{"compound": "Ag2HgGeS4", "space_group": "I-42m", "system": "biaxial ε∥ = -2%, (001) plane", "method": "mBEEF", "atomic volume [A^3/atom]": 23.1}